LDA run on AgNiTi (I4mm), (110) slab, 8.9 Å thick film finished: workfunction = 4.39 eV
r²SCAN run on CaCuO₂ (P4/mmm), Ta_Ca defect, 1 in every 8 substituted finished: density of states within about 0.4 eV of the Fermi energy = 0.193 states/eV per atom
PBEsol run on NiPtTa₄ (P4/mcc) finished: bulk modulus B = 242 GPa
PET-OMat-S (machine-learned potential) run on Mn₂ZnZr₃ (P4/mmm), (101) slab, 9.1 Å thick film finished: γ_surf = 1.72 J/m2
r2SCAN+rVV10 run on CrIr₅ (P4/mmm), (110) slab, 5.7 Å thick film finished: γ_surf = 3.44 J/m2
HSE06+D3(BJ) run on Bi₄SbScTe₉ (Cm) finished: theoretical band-gap energy = 1.17 eV
PET-MAD-S 1.6+D3(BJ) (machine-learned potential) run on CsCl-type ZnZr, Ga_Zn defect, 1 in every 16 substituted finished: substitution energy = -0.57 eV
PET-OMat-S (machine-learned potential) run on CaCoGe₂Ni (I4̄m2) finished: bulk modulus B = 86 GPa